Calculations on the C_O-Li_i associate in alpha-quartz silicon dioxide (net magnetization 2 μB (q = +1), 1 μB (q = 0), metastable geometry for q = 0) with DD-r²SCAN (remark: the pair isn't bound at some charges; such values missed their lab check) yield a Franck–Condon relaxation energy in charge state +1 after a vertical transition from charge state 0 of 1.36 eV, a Huang-Rhys parameter for charge state +1, from the relaxed geometry of charge state 0 of 23, an effective phonon energy ħΩ in charge state +1, along the +1/0 configuration coordinate of 51 meV, a Franck–Condon relaxation energy in charge state 0 after a vertical transition from charge state +1 of 1.41 eV, a Huang-Rhys parameter for charge state 0, from the relaxed geometry of charge state +1 of 22 and an effective phonon energy ħΩ in charge state 0, along the +1/0 configuration coordinate of 55 meV.
With binary-encounter-Bethe (BEB) theory on G0W0 levels//ωB97X-D3(BJ), we obtain for gaseous SeO2 (name: selenium dioxide) (remark: not checked against measurements) a Maxwellian electron-impact ionization rate coefficient at Te = 2 eV of 7e-17 m³/s, a Maxwellian electron-impact ionization rate coefficient at Te = 3 eV of 7.7e-16 m³/s, a Maxwellian electron-impact ionization rate coefficient at Te = 5 eV of 6.2e-15 m³/s and a Maxwellian electron-impact ionization rate coefficient at Te = 10 eV of 3.8e-14 m³/s.
Calculations on gaseous SiCpMe3 (name: (cyclopentadienyl)trimethylsilane) with G0W0@ωB97X-D3(BJ)//ωB97X-D3(BJ) (remark: not checked against measurements) yield a binding energy of the occupied level numbered 15 from the HOMO, degenerate sets counted once of 21.9 eV, a binding energy of the occupied level numbered 16 from the HOMO, degenerate sets counted once of 22.0 eV, a binding energy of the occupied level numbered 17 from the HOMO, degenerate sets counted once of 22.3 eV, a binding energy of the occupied level numbered 18 from the HOMO, degenerate sets counted once of 23.0 eV and a binding energy of the occupied level numbered 19 from the HOMO, degenerate sets counted once of 26.3 eV.
Calculations on the BF3 adsorption complex on clean Pd(111) (0.95 intact molecules per nm²) with r²SCAN+rVV10 (remark: this method missed its lab check) yield an energy of adsorption, negative when adsorption is favorable of -0.37 eV.